{"compound": "two-Si-backed N dangling-bond trap near the Si3N4-on-Si(001) interface", "system": "0.1 Å into the amorphous Si3N4 from interface 1, total charge 0, reaction: N-H → bare N + H in a nearby bond", "method": "HISS + transition-state theory with a kT/h prefactor", "remark": "one path at one site in one model; not checked against measurements", "log10 of the zero-point-corrected forward rate per second (at 125 °C)": -19.3, "log10 of the zero-point-corrected forward rate per second (at 400 °C)": -5.9, "log10 of the zero-point-corrected reverse rate per second (at 125 °C)": 1.6, "log10 of the zero-point-corrected reverse rate per second (at 400 °C)": 6.5}
{"compound": "an As dangling bond (backed by one Al, one Ga and one In) near the interface of Al2O3 on As-terminated In0.5Ga0.5As(001)", "system": "1.1 Å into the In0.5Ga0.5As from interface 1, the upper As-terminated (001) face of In0.5Ga0.5As against Al2O3, total charge 0, reaction: As• + H2 → As-H + H", "method": "HISS + transition-state theory with a kT/h prefactor", "remark": "one path at one site in one model; the released atom ends up bonded, not free; more than one step, with one saddle converged; not checked against measurements", "log10 of the zero-point-corrected forward rate per second (at 125 °C)": 3.2, "log10 of the zero-point-corrected forward rate per second (at 400 °C)": 7.4, "log10 of the zero-point-corrected reverse rate per second (at 125 °C)": -1.7, "log10 of the zero-point-corrected reverse rate per second (at 400 °C)": 4.5}